DFT results

Crystal & Symmetry & Functional & Remark & Result \\
\hline
Tl2PdBr2Cl2 & Cmmm & r2SCAN+rVV10 & - & E$_{form}$ -0.87 eV/atom \\
CsBaSb & P63/mmc & r2SCAN+rVV10 & - & E$_{form}$ -1.02 eV/atom \\
LiZn$_{2}$BO$_{4}$ & Pc & DFT (r2SCAN) & - & highest hole effective mass in any crystal direction 7.21 m_0; energy separation between the highest and second-highest valence bands at the VBM k-point 0.10 eV; minimum interband spacing to the next-higher band over near-edge electron states 2.64 eV; minimum energy spacing between the highest and second-highest valence bands near the band edge 0.10 eV; magnitude of the exchange splitting of the conduction band edge 0.00 eV; magnitude of the exchange splitting of the valence band edge 0.00 eV \\
CsBi$_{3}$S$_{5}$ & Pnma & r2SCAN+rVV10 & without LO-TO splitting & ω$_{max}$(Γ) 315 1/cm \\
Ca$_{2}$NbO$_{3}$N & Pca2$_{1}$ & r2SCAN+rVV10 & - & E$_{form}$ -2.77 eV/atom \\
PdSnS & P213 & DFT (r2SCAN) & - & E$_{form}$ -0.54 eV/atom \\
Tl$_{3}$In$_{2}$F$_{7}$ & P1 & hybrid DFT (HSE06) & - & theoretical smallest direct band-gap energy E$_{g}$,dir 3.80 eV \\
Rb6(TeO3)TeF2 & Cm & r2SCAN with independent particles and HSE06's gap & - & independent-particle electronic dielectric constant 3.16; ν$_{d}$ 14.1; variation of the optical absorption onset with polarisation 0.18 eV; theoretical maximum solar cell efficiency for a film 500 nm thick 1.9 %; α(589 nm) 0.00 per μm \\
Cs$_{3}$H(SH)$_{2}$ & P4/n & hybrid DFT (HSE06) & - & theoretical smallest direct band-gap energy E$_{g}$,dir 3.96 eV \\
CsTlMoO$_{4}$ & I$\bar{4}$ & hybrid DFT (HSE06) & - & theoretical smallest direct band-gap energy E$_{g}$,dir 4.52 eV \\
CsLiCdS2 & P3m1 & DFT (r2SCAN) & - & E$_{form}$ -1.21 eV/atom \\
AgBiSeS & Pmn21 & r2SCAN+D4 & - & potential well depth ΔE of the polar state 4.7 meV atom⁻¹; polarisation reversal barrier 4.7 meV atom⁻¹ \\